At the DFT-PBE level, the (10-10) surface of 2H-AuAlO2 (P63/mmc) (12.7 Å film) shows a VBM depth below vacuum of 4.89 eV.

According to DFT-PBEsol, the (100) facet of YCu2 (Imma) (film thickness 8.5 Å) has a mean nearest-neighbour distance of 2.560 Å, a slab thickness d between the centres of the outermost atoms of 6.258 Å and a separation of the closest pair of atoms of 2.419 Å.

At the optB88-vdW level, a neutral C antisite on the Si site (C_{Si}) in Si4Ge3C (P-43m) (vs. pure elements, 64 atoms/cell) (remark: doubtful: it includes the strain energy of another functional's geometry) shows an energy of formation of 2.06 eV.

According to DFT-PBEsol, the (010) facet of Si3CSn2 (Imm2) (film thickness 11.8 Å) has a WF of 4.38 eV.

According to DFT-PBE, the (11-20) facet of Ga2AlAsSb2 (P3m1) (film thickness 8.6 Å) has a mean nearest-neighbour distance of 2.577 Å, a slab thickness d between the centres of the outermost atoms of 7.262 Å and a separation of the closest pair of atoms of 2.451 Å.

At the HSE06@PBE level, the (110) facet of zincblende SiC (d_slab = 15.4 Å, hydrogen termination) shows a computed smallest direct gap of 2.639 eV. Experimentally, bulk SiC (3C, F-43m) has a smallest direct gap of 6.0 eV (298 K).

According to PBE+D3(BJ), a sheet of 1T-SnSe2 (P-3m1) (4 layers) has a cleavage energy of 0.38 J m⁻².

According to vdW-DF-cx, the (100) facet of Mg4ZnS5 (C2/m) (film thickness 21.2 Å) (remark: doubtful: it includes the strain energy of another functional's geometry) has a surface energy γ of 1.52 J m⁻².

At the r²SCAN+rVV10 level, In4P3As (P1) shows a computed width of the largest electronic gap close to EF of 0.795 eV and a computed occupied-unoccupied gap of 0.795 eV.

At the revTPSS level, MgZnLa4O8 (Cmmm) (remark: doubtful: it includes the strain energy of another functional's geometry) shows a formation energy per atom of -3.00 eV per atom.

According to HSE06@PBE, a two-dimensional (2D) nanosheet of Hf4Se3S5 (Cm) (2L) has a computed smallest direct gap of 1.601 eV.

According to DFT-PBEsol, HfZrTiN3 (Imm2) has a cell parameter a of 3.135 Å, a lattice parameter b of 4.442 Å, a c of 9.396 Å, a density of 9.126 g cm⁻³, a mean nearest-neighbour distance of 2.188 Å and a separation of the closest pair of atoms of 2.177 Å.